Formula, Case, Theory, Remark, "ICOHP before modification, averaged over the intact back bonds to the O and W neighbors of surface W that goes on to bind 1 added Cl [eV]", "Mean ICOHP of the retained back-bonds between surface W bound to 1 newly introduced Cl and its O and W neighbours, following modification [eV]"
"W(110) precovered with 0.5 ML O in threefold hollow sites (2×1), with 14.2 Cl/nm² then adsorbed", cell area 1.13 nm², r2SCAN+rVV10, "a rebuilt layer, which a real surface needn't reach; from a provisional projection", -2.64, -2.53